compound  space group  system  method  remark  result
atomic I adsorbed on Si-terminated NbSi2(10-12) precovered with 7.8 CH3O per nm²  -  1.53 nm² cell  rev-vdW-DF2  this method missed its lab check on clean surfaces; the surface itself rearranges  adsorption energy (negative if bound) -1.81 eV; change in adsorption energy from the clean surface (positive if weaker) 1.01 eV
CH3C(CH2)CH3* → CH3C(CH2)CH2* + H* step on the (101) face of Al/Cu-terminated θ-CuAl2  -  -  rev-vdW-DF2  not checked against measurements; the surface itself rearranges  reaction energy (each species adsorbed separately) -0.01 eV
initially clean Ru(10-10) after adsorption of 6.5 F atoms per nm²  -  0.92 nm² cell  r2SCAN+rVV10  its electronic state is in doubt; r2SCAN+rVV10's magnetism here may be an artefact  mean Bader charge (added F bonded to 2 Ru) -0.62 e; mean F-Ru bond length (added F bonded to 2 Ru) 2.077 Å
wurtzite AlN  P63mc  Tc on Al's site, charge +1, spin 1/2, about Cs symmetry, nucleus: Tc with 4 N at 1.90 to 2.07 Å, part of the defect and with the most spin  HSE06  -  net spin on the atom (in its Voronoi cell) 0.798 electrons; net s spin on the atom (in its PAW sphere) 0.004 electrons; net p spin on the atom (in its PAW sphere) -0.002 electrons; net d spin on the atom (in its PAW sphere) 0.746 electrons
EtSH adsorbed on bare 4H-SiC(11-20)  -  coverage 0.93 per nm², intact  r2SCAN+rVV10  this method missed its lab check; at best metastable, as a reacted form is lower in r2SCAN+rVV10  adsorption energy (negative if bound) -1.55 eV
amorphous SiO2 (low density)  -  one NO molecule, at one cell's bottleneck, in a ring of 9 Si and 9 O atoms, centred 2.59 Å from the nearest atom of the undisturbed glass, closest contact O to O 2.72 Å  rev-vdW-DF2 on r2SCAN+rVV10 geometries  not checked against measurements; the glass is a bond-switching model; the search can miss sites where the gas takes an electron or reacts  barrier to permeation (highest point of the easiest path through the glass, relative to the free gas) -0.06 eV; barrier to diffusion (highest point of the easiest path through the glass, relative to the lowest site) 0.19 eV
Be/Sb co-substituted anatase TiO2 with 1 Be and 2 Sb on the Ti sublattice per 16 f.u.  -  lowest arrangement found, stress-free, space group P1, the ideal anatase cell's axes a ≤ b  PBEsol  not checked against measurements; includes local shifts around the defects  mean polar displacement of Ti along a 0.002 Å; mean polar displacement of Ti along b 0.015 Å; mean polar displacement of Ti along c 0.018 Å
coherently strained Al0.25Ga0.75As on GaAs(001)  -  Ga atom (bonded to 1 Ga at 2.37 Å and 3 As at 2.48 to 2.50 Å; bonded to the added Ga; 6.3 Å into the Al0.25Ga0.75As from the interface) at Ga on As's site (charge -2; 5.0 Å into the Al0.25Ga0.75As from the interface) in a stack  PBEsol ΔSCF on HSE06 geometries  atoms' shifts narrowly missed their lab check; one small model of the interface; the alloy is an ordered stand-in; includes this model's interface dipole  core-level Ga 2p binding-energy shift (relative to the mean line inside the GaAs without the defect) -1.02 eV; initial-state part of the Ga 2p shift (relative to the mean line inside the GaAs without the defect) -0.98 eV; final-state (screening) part of the Ga 2p shift (relative to the mean line inside the GaAs without the defect) -0.04 eV
amorphous HfO2 surface at a coverage of 6.7 OH per nm²  -  surface Hf atom (bonded to 6 O, and to Cl of the adsorbate; 3.1 Å below the adsorbate-free surface's top heavy atom) beside intact adsorbed SnCl4, coverage 0.84 per nm²  r2SCAN on r2SCAN+rVV10 geometries  one small patch, and a learned potential made the glass  Bader charge of Hf (ground state) 2.66 e; Bader charge of Hf (with the core hole, counting its charge) 2.79 e
gaseous W(CO)4(NMe3)  -  name: tetracarbonyl(trimethylamine)tungsten  ωB97M-V without VV10//ωB97X-D3(BJ)  not checked against measurements  mean static electronic polarizability 23.5 Å³
C-type (bixbyite) In2O3(111) without adsorbates  -  Cl atom (bonded to Hf; one of 3 alike) of intact adsorbed HfCl4, coverage 0.56 per nm²  PBEsol ΔSCF on r2SCAN+rVV10 geometries  its lab check passed, but had no case like this; partly dissociated, with a bond stretched by over 18%; at best metastable, as a reacted form is lower  core-level Cl 2p3/2 binding energy (from the vacuum level of the adsorbate-free surface, calibrated to one measured line) 203.82 eV
O_i near the SiO2/Si-strained Si0.5Ge0.5(001) interface  -  0.8 Å into the Si0.5Ge0.5 from interface 2, bonded to 2 Si at charge 0, bonded to 2 Si at charge -2  HSE06  one site in one model; one charge is only metastable; the defect moves or rebonds away from this site; not converged with the cell's size; its depth differs with its charge; this method missed its lab check  transition level above valence band of Si0.5Ge0.5 (0/-1) 3.07 eV; transition level below conduction band of Si0.5Ge0.5 (0/-1) -2.33 eV; transition level above valence band of amorphous SiO2 (0/-1) 7.68 eV; transition level below conduction band of amorphous SiO2 (0/-1) -0.21 eV; transition level above valence band of Si0.5Ge0.5 (0/-2) 1.89 eV; transition level below conduction band of Si0.5Ge0.5 (0/-2) -1.15 eV
CTi  Fm-3m  substitutional Pd on the C site (PdC)  optB86b-vdW on r2SCAN geometries  not checked against measurements  solution energy (against bulk Pd and diamond) 4.45 eV
reaction CoCp(CO)2* → CoCp(CO)* + CO* on Co/Si-terminated CoSi(100) precovered with 14.1 Si per nm²  -  1.56 nm² cell  harmonic transition-state theory on rev-vdW-DF2  this method missed its lab check on clean surfaces' barriers; the surface itself rearranges; only an estimate, as no saddle converged; may be too fast, as any rise to the separated fragments isn't counted  log10 of the forward rate constant in s⁻¹ (200 °C) 10.8; log10 of the forward rate constant in s⁻¹ (300 °C) 11.1; log10 of the forward rate constant in s⁻¹ (400 °C) 11.3; log10 of the reaction probability per collision from the gas (300 °C) 0.0
Si(111), with one H on each top Si atom  -  etch step (*Si)SiBr3 + Br(g) → *Si• + SiBr4(g) (Br• breaking the last Si-Si back bond; once the site has reacted with 2 HBr), 1.15 nm² cell  rev-vdW-DF2//r2SCAN+rVV10  not checked against measurements; without the halogen atom's spin-orbit coupling  adsorption energy before reaction (negative if bound) -0.45 eV
amorphous In-Ga-Zn oxide (In:Ga:Zn = 3:2:1)  -  O atom (bonded to 1 In, 1 Ga and 1 Zn; 1.77 Å from the defect) at interstitial H (charge +1; as a hydroxyl; nearest metals Ga at 2.5 Å, In at 2.7 Å, Zn at 2.8 Å, Ga at 3.1 Å and In at 3.1 Å)  r2SCAN  such values missed their lab check; a learned potential made the glass; includes a lasting rearrangement of the glass  quadrupole coupling C_Q of ¹⁷O 3.84 MHz; field-gradient asymmetry η 0.22
the reaction AlCpCl* → Al(Cp)* + Cl* on Al-terminated D023-ZrAl3(110)  -  -  harmonic transition-state theory on RPBE//rev-vdW-DF2  -  log10 of the forward rate constant in s⁻¹ (200 °C) 12.1; log10 of the forward rate constant in s⁻¹ (300 °C) 12.2; log10 of the forward rate constant in s⁻¹ (400 °C) 12.3; log10 of the backward rate constant in s⁻¹ (300 °C, per site at unit coverages) 10.1
O vacancy near the interface of nitrided SiO2 on Si0.75Ge0.25(110) strained to Si  -  3.4 Å into the amorphous SiO2 from interface 1, at a site bonded to 2 Si  HSE06  one site in one model; one charge is only metastable; this method missed its lab check; includes rebonding  mass-weighted displacement ΔQ between the charge states (+2/0) 12.7 amu^½ Å
amorphous In-Ga-Zn oxide (In:Ga:Zn = 10:1:1)  -  O atom (bonded to 3 In and 1 Zn; 3.84 Å from the defect) at interstitial H (charge -1; as a hydroxyl; nearest metals In at 2.4 Å, In at 2.7 Å, In at 2.8 Å, Ga at 2.9 Å and In at 3.4 Å)  r2SCAN  such values missed their lab check; a learned potential made the glass; the structure isn't a minimum in HSE06; it may ionize in a larger cell; metals trap two of the electrons, and in HSE06 such forms are almost never as stable as charge +1; includes a lasting rearrangement of the glass  quadrupole coupling C_Q of ¹⁷O 3.55 MHz; field-gradient asymmetry η 0.41
pristine copper (100) substrate  -  surface Cu atom (bonded to 8 Cu, and to Zr of the adsorbate; 0.3 Å below the adsorbate-free surface's top heavy atom) beside intact adsorbed ZrCl4, coverage 0.99 per nm²  PBEsol ΔSCF on r2SCAN+rVV10 geometries  its lab check passed, but had no case like this  core-level Cu 2p3/2 binding energy (from the Fermi level, calibrated to one measured line) 933.24 eV; core-level Cu 2p3/2 binding-energy shift (relative to the substrate's own line) 0.43 eV
HfN  Fm-3m  one Br atom captured by the N monovacancy  r2SCAN  not checked against measurements; the small cell strains the interstitial, raising its energy  log10 of the vacancies per host atom needed to trap half of the Br (100 °C) -76.1; log10 of the vacancies per host atom needed to trap half of the Br (400 °C) -41.9; log10 of the vacancies per host atom needed to trap half of the Br (800 °C) -26.1
short-circuited metal-insulator-metal stack (metal: W(110), insulator: wurtzite Zn0.67Mg0.33O(0001))  -  8 cation planes thick, ordered alloy with zigzag chains of the rarer cation, bcc W strained to fit the film, single domain, at the interface that the polarization points away from  r2SCAN+rVV10  not checked against measurements; the electrode is strained by up to 5.7%; an interface reacted  areal density of contacts from the film's Mg to the electrode's W 11.0 per nm²; shortest length of contacts from the film's Mg to the electrode's W 2.84 Å; mean length of contacts from the film's Mg to the electrode's W 3.22 Å
dissociation of adsorbed O2 into 2 O adatoms on Si-terminated tetragonal WSi2(112) at an initial O coverage of 12.9 nm⁻²  -  1.24 nm² cell  harmonic transition-state theory on rev-vdW-DF2  this method missed its lab check on clean surfaces' barriers; the surface itself rearranges; the layer rearranges into a higher form than its reference, and a lower one may exist; may include a further rebuilding of the surface  log10 of the backward rate constant in s⁻¹ (300 °C, per site at unit coverages) -27.3
initially clean Au(100) after adsorption of 11.9 H atoms per nm²  -  1.34 nm² cell  r2SCAN+rVV10  from a provisional projection  mean ICOHP of the intact back bonds to Au before the modification (surface Au bonded to 2 H of the added atoms) -0.71 eV; mean ICOHP of the intact back bonds to Au after the modification (surface Au bonded to 2 H of the added atoms) -0.56 eV